Simulation summary

Calculations on Li at the Mg position in rock salt magnesium oxide (charge +1, spin 1, about Cs symmetry, nucleus: O with 5 Mg at 2.07 to 2.15 Å and 1 Li at 2.15 Å, 2.94 Å from the atom with the most spin) with r2SCAN on HSE06 geometries (remark: HSE06, which gave the structure, may spread the hole too far; in a test radical the isotropic part was over 25% off the all-electron value) yield an isotropic ¹⁷O hyperfine constant A$_{iso}$ of -9.83 MHz and an anisotropic ¹⁷O hyperfine coupling constant b (A∥ = a + 2b) of -10.3 MHz.
Calculations on Hf on Al's site next to Hf on Al's site in alpha-Al2O3 in R-3c (charge 0, spin 1, about Ci symmetry, nucleus: O with 3 Al at 1.84 to 2.11 Å and 1 Hf at 2.11 Å, 2.11 Å from the atom with the most spin, mean of 2 alike) with r2SCAN on HSE06 geometries (remark: the ground state is unsure; in a test radical the isotropic part was over 25% off the all-electron value) yield an isotropic ¹⁷O hyperfine constant A$_{iso}$ of -3.83 MHz and an anisotropic ¹⁷O hyperfine coupling constant b (A∥ = a + 2b) of -2.29 MHz.
With DD-PBE0 on HSE06 geometries, we obtain for the O vacancy next to the O vacancy in ZrSiO$_4$ (zirconium silicate) in I4$_1$/amd, tetragonal (charge -1, spin 1/2, about C2 symmetry, nucleus: O with 1 Si at 1.63 Å and 2 Zr at 2.14 to 2.27 Å, 4.03 Å from the atom with the most spin, mean of 2 alike) (remark: this charge is never the stable one) an isotropic ¹⁷O hyperfine constant A$_{iso}$ of -1.99 MHz, an anisotropic ¹⁷O hyperfine coupling constant b (A∥ = a + 2b) of -0.35 MHz and a Voronoi atomic spin population ρ of 0.004 electrons.
With r2SCAN on HSE06 geometries, we obtain for Tc on Zr's site in monoclinic ZrO2 in P21/c (charge -3, spin 1, about C1 symmetry, nucleus: O with 1 Tc at 1.98 Å and 2 Zr at 1.99 to 2.11 Å, 1.98 Å from the atom with the most spin) (remark: this charge is never the stable one; the ground state is unsure; in a test radical the isotropic part was over 25% off the all-electron value) an isotropic ¹⁷O hyperfine constant A$_{iso}$ of -6.82 MHz and an anisotropic ¹⁷O hyperfine coupling constant b (A∥ = a + 2b) of 3.45 MHz.
Calculations on La at the Hf position next to Nb at the Hf position in monoclinic hafnium oxide in P2$_1$/c, monoclinic (charge -1, spin 1/2, about C1 symmetry, nucleus: O with 3 Hf at 2.07 to 2.32 Å, 1 Nb at 2.27 Å and 1 O at 2.37 Å, 2.27 Å from the atom with the most spin) with PBEsol on HSE06 geometries yield an isotropic ¹⁷O hyperfine constant A$_{iso}$ of 0.53 MHz, an anisotropic ¹⁷O hyperfine coupling constant b (A∥ = a + 2b) of -3.13 MHz and a Voronoi atomic spin population ρ of 0.032 electrons.
Calculations on La at the Hf position next to the O vacancy in ordered Hf$_{0.5}$Zr$_{0.5}$O$_2$ in Pc, monoclinic (polar orthorhombic phase, Hf and Zr in alternate (001) planes, charge +2, spin 1/2, on the O site with 2 Hf and 1 Zr at a mean 2.11 Å, about C1 symmetry, nucleus: O with 1 Hf at 2.01 Å, 1 Zr at 2.15 Å and 1 La at 2.46 Å, 2.33 Å from the atom with the most spin) with r2SCAN on HSE06 geometries (remark: the defect's images may have set the spin's place; in a test radical the isotropic part was over 25% off the all-electron value) yield an isotropic ¹⁷O hyperfine constant A$_{iso}$ of -52.6 MHz and an anisotropic ¹⁷O hyperfine coupling constant b (A∥ = a + 2b) of -50.5 MHz.
With r2SCAN on HSE06 geometries, we obtain for Hf on Ga's site next to a vacancy of Ga in β-Ga2O3 in C2/m (charge -1, spin 1/2, on the Ga site with 4 O at a mean 1.84 Å and the Ga site with 4 O at a mean 1.84 Å, about Cs symmetry, nucleus: O with 2 Ga at 1.98 to 1.99 Å, with the most spin) (remark: this charge is never the stable one; in a test radical the isotropic part was over 25% off the all-electron value) an isotropic ¹⁷O hyperfine constant A$_{iso}$ of -102 MHz and an anisotropic ¹⁷O hyperfine coupling constant b (A∥ = a + 2b) of -131 MHz.
Calculations on Co at the Ga position in InGaZnO$_4$ (IGZO) in P2/m, monoclinic (Ga and Zn ordered in rows, charge -1, spin 3/2, about Cs symmetry, nucleus: O with 1 Ga at 1.85 Å, 2 Zn at 1.95 to 2.19 Å and 1 Co at 2.02 Å, 2.02 Å from the atom with the most spin, mean of 2 alike) with PBEsol on HSE06 geometries yield an isotropic ¹⁷O hyperfine constant A$_{iso}$ of -15.0 MHz, an anisotropic ¹⁷O hyperfine coupling constant b (A∥ = a + 2b) of -2.94 MHz, a quadrupolar coupling constant χ of oxygen-17 of 3.78 MHz and a Voronoi atomic spin population ρ of 0.075 electrons.